Calculated properties

DFT-r2SCAN run on KSrIrH6 (F-43m) (remark: without LO-TO splitting) finished: maximum zone-center phonon frequency (no LO-TO splitting) = 2039 cm-1
PET-MAD-S 1.6 (machine-learned potential) run on TiV5 (P-3m1) (remark: without LO-TO splitting) finished: maximum zone-center phonon frequency (no LO-TO splitting) = 280 cm-1
DFT-r2SCAN run on Ca2MgPd2 (Immm), +0.8% biaxial strain in the (001) plane (remark: without LO-TO splitting) finished: maximum zone-center phonon frequency (no LO-TO splitting) = 269 cm-1
DFT-HSE06 run on tetragonal SrMgZnGa₂ (No. 119), -0.75% biaxial strain in the (110) plane (remark: without LO-TO splitting) finished: maximum zone-center phonon frequency (no LO-TO splitting) = 244 cm-1
PBEsol+D3(BJ) run on tetragonal RbHI₂ (No. 140), on the lattice of CsHI2 (remark: without LO-TO splitting) finished: maximum zone-center phonon frequency (no LO-TO splitting) = 1028 cm-1
DFT (LDA) run on CaCsSCl (R3m) (remark: without LO-TO splitting) finished: maximum zone-center phonon frequency (no LO-TO splitting) = 274 cm-1
PET-OMAD-S (machine-learned potential) run on Mg2Hg2Se3Te (R3m) (remark: without LO-TO splitting) finished: maximum zone-center phonon frequency (no LO-TO splitting) = 299 cm-1
DFT-r2SCAN run on rhombohedral In₇As₂Sb₅ (No. 160), +1.5% uniaxial strain along [11-20] (remark: without LO-TO splitting) finished: maximum zone-center phonon frequency (no LO-TO splitting) = 207 cm-1